Computed values

According to PBEsol, Ba4AsI5 in Immm, orthorhombic has a volume of 44.7 Å³ per atom. According to LDA, NbPd2 in Immm, orthorhombic has a volume of 14.9 Å³ per atom. At the r2SCAN level, Mo3CoNi2Si3 in P3m1 shows a volume of 14.2 Å³ per atom. According to SevenNet-0 (machine-learned potential), Sr4AuAg3 in Pmm2, orthorhombic has a volume of 31.9 Å³ per atom.